Simulation summary

formula  space group  case  theory  result
HfNi3(01-12)  R-3m  outermost layer 2 Ni, subsurface HfNi and, on the other side, outermost layer HfNi, subsurface 2 Ni  r²SCAN  mean E_surf 2.47 J/m²; average isotropic surface stress (positive = tensile) 2.8 N/m
iron cobaltite(001)  Imma  outermost layer a half layer of Co, subsurface 2 O and, on the other side, outermost layer a half layer of Co, subsurface Co2O4  r2SCAN+U  mean E_surf 1.40 J/m²; unoccupied surface-state position below the conduction band edge 0.22 eV; average isotropic surface stress (positive = tensile) 1.8 N/m
YPt2B  P6222  (10-11) surface, ending in Y over YPt and, on the other side, ending in YPt over Pt  r²SCAN  mean E_surf 1.85 J/m²; average isotropic surface stress (positive = tensile) 1.6 N/m
NdRh2P2(001)  P4/nmm  outermost layer Nd, subsurface Rh and, on the other side, outermost layer P, subsurface 2 Rh  r²SCAN  mean E_surf 1.69 J/m²; average isotropic surface stress (positive = tensile) -0.8 N/m